Calculated properties

HSE06 on r²SCAN geometries gives an O atom (bonded to 1 In, 1 Ga and 2 Zn; 2.87 Å from the defect) at an O vacancy (charge 0; the missing O was bonded to 1 Ga and 3 Zn; nearest metals Zn at 1.7 Å, Ga at 1.8 Å, Zn at 2.2 Å, Zn at 3.3 Å and Zn at 3.5 Å) in low-density a-InGaZnO<sub>4</sub> model with ρ = 5.53 g·cm⁻³ (remark: such values missed their lab check; a learned potential made the glass) a ¹⁷O QCC (C_Q) of 2.23 MHz.